{"formula": "CrNiPtV", "sg": "Pmmm", "xc": "r2SCAN", "colour CIELAB (L*)": 82, "colour CIELAB (a*)": 0.00, "colour CIELAB (b*)": -1, "colour CIELAB (C*)": 1}
{"formula": "mertieite (Pd8Sb3)", "xc": "r2SCAN", "mean Bader charge (Pd) [e]": -0.22, "mean Bader charge (Sb) [e]": 0.60}